Calculated properties

1. amorphous Ga-Zn oxide (Ga:Zn = 1:2), O atom (bonded to 4 Zn; 2.79 Å from the defect) at an O vacancy (charge +2; the missing O was bonded to 1 Ga and 3 Zn; nearest metals Ga at 2.1 Å, Zn at 2.3 Å, Zn at 2.4 Å, Zn at 2.5 Å and Zn at 3.2 Å): LAK on r²SCAN geometries (remark: such values missed their lab check; a learned potential made the glass) ¹⁷O quadrupolar coupling constant C_Q -1.78 MHz
2. a-In-Ga-O (cation ratio In:Ga = 1:1), O atom (bonded to 3 Ga; 2.53 Å from the defect) at interstitial H (charge -1; as H on metal; nearest metals Ga at 1.7 Å, In at 1.9 Å, Ga at 2.9 Å, Ga at 3.0 Å and In at 3.5 Å): HSE06 on r²SCAN geometries (remark: such values missed their lab check; a learned potential made the glass; usually not the lowest form at this charge) ¹⁷O quadrupolar coupling constant C_Q 5.06 MHz